Simulation summary

With r²SCAN, we obtain for As4NiPd3Zr3 [Pm, no. 6] an ωp of 0.97 eV, a root-mean-square Fermi velocity of 2.15 ×10⁵ m/s, a ρ0 × λ of 121 ×10⁻¹⁶ Ω m², a lowest plasma frequency ωp of 0.69 eV, a maximum Drude plasma frequency of 1.16 eV and a resistivity × MFP along the best axis of 81.0 ×10⁻¹⁶ Ω m².
Calculations on As4Rh4Y3 [Immm, no. 71] with r²SCAN yield an ωp of 2.51 eV, a root-mean-square Fermi velocity of 3.35 ×10⁵ m/s, a ρ0 × λ of 28.3 ×10⁻¹⁶ Ω m², a lowest plasma frequency ωp of 1.87 eV, a maximum Drude plasma frequency of 3.23 eV and a resistivity × MFP along the best axis of 18.4 ×10⁻¹⁶ Ω m².
Calculations on Au3Ca2Sb [Pmm2, no. 25] with r²SCAN yield an ωp of 4.98 eV, a root-mean-square Fermi velocity of 8.02 ×10⁵ m/s, a ρ0 × λ of 17.4 ×10⁻¹⁶ Ω m², a lowest plasma frequency ωp of 4.52 eV, a maximum Drude plasma frequency of 5.76 eV and a resistivity × MFP along the best axis of 14.4 ×10⁻¹⁶ Ω m².
With r²SCAN, we obtain for BaCm(PO4)2 [C2/c, no. 15] an ωp of 0.72 eV, a root-mean-square Fermi velocity of 0.78 ×10⁵ m/s, a ρ0 × λ of 81.9 ×10⁻¹⁶ Ω m², a lowest plasma frequency ωp of 0.41 eV, a maximum Drude plasma frequency of 0.98 eV and a resistivity × MFP along the best axis of 50.2 ×10⁻¹⁶ Ω m².